Simulation summary

[WC] FeAu4Zn3 in P4/mmm, #123: net magnetic moment μ = 0.37 μ_B/atom
[PBEsol+SOC] TiAu3Zn2 in P4/mmm, #123: net magnetic moment μ = 0.13 μ_B/atom
[r²SCAN] Fe2Co5Ni5 in C2/m, #12: net magnetic moment μ = 1.52 μ_B/atom
[GGA-PBEsol] FeCo4, (0001) film, about 8 Å thick ({111} on the underlying cubic axes), with Ni for the outermost Co: net magnetic moment μ = 1.61 μ_B/atom